Calculated properties

ZrNbAlC (P-3m1, trigonal) by r2SCAN → formation enthalpy -0.68 eV per atom